First-principles data

When B substituting for Si at the Σ3 (112)[1-10] symmetric tilt grain boundary in diamond-cubic Si (charge 0, one solute atom per 1.45 nm²) is calculated with DD-PBE0 (remark: not checked against measurements; its zero is rough, as the thin grains aren't like the bulk; a carrier is delocalized, so it depends on the cell's size; its electronic state is unsure), the solute binding energy at the most stable site relative to a substitutional site in bulk Si, negative if bound is -0.21 eV.